Simulation summary

At the r2SCAN ΔSCF on r2SCAN+rVV10 geometries level, a Hf atom (in C8H19HfO3; bonded to 3 O, and to 2 O of the surface) of the adsorbed product of the step O-Hf(OtBu)3* + H2O → O-Hf(OH)(OtBu)2* + tBuOH (earlier: Hf(OtBu)4 binds at O-H and loses OtBu as tBuOH) on hydroxylated m-HfO2(-111) with terminal and bridging OH coverages of 2.3 and 2.3 nm⁻² (surface coverage 0.76 nm⁻²) (remark: its lab check passed, but had no case like this; its calibration, in a metal, may not carry over; the product may have lower forms; less sure for a transition metal in a compound) shows a BE(Hf 4f7/2) relative to E_vac of the surface prior to adsorption (single-line experimental calibration) of 21.36 eV.

At the r2SCAN on HSE06 geometries level, the H_{i}-Ti_{Hf} complex in ordered Hf0.5Zr0.5O2 (Pc, No. 7) (polar orthorhombic phase, Hf and Zr in alternate (001) planes, charge 0, spin 1/2, about C1 symmetry, nucleus: O with 1 H at 0.97 Å, 1 Ti at 2.15 Å, 1 Hf at 2.26 Å and 1 Zr at 2.33 Å, 2.15 Å from the atom with the most spin) shows a CQ(¹⁷O) of -6.28 MHz and a site spin magnetisation (Voronoi-cell integration) of 0.009 electrons.

At the r2SCAN+rVV10 level, a Si atom (bonded to 2 H and 2 N) of intact adsorbed SiH2(NHtBu)2 on clean Si(100)-p(2×2) with buckled dimers (surface coverage 0.42 nm⁻²) (remark: at best metastable, as a reacted form is lower) shows a Si-H bond length (min) of 1.47 Å, a longest Si–H bond of 1.48 Å, a Si-N bond length (min) of 1.69 Å, a longest Si–N bond of 1.86 Å and a height relative to the topmost heavy atom of the surface before adsorption of 1.5 Å.

According to rev-vdW-DF2, the reaction Co(EtCp)2(g) + 2 SiH3N(CH3)2(g) → CoSi2(s) + 2 cyclo[C(CCH2)CHCHCHCH](g) + 2 CH3NCH2(g) + 7 H2(g) (remark: this method missed its lab check, putting depositions too far uphill) has a ΔE_rxn (electronic) of 7.00 eV, a reaction free energy at 200 °C with each gas at 1 bar of 0.79 eV, a reaction free energy at 300 °C with each gas at 1 bar of -0.25 eV and a reaction free energy at 400 °C with each gas at 1 bar of -1.30 eV.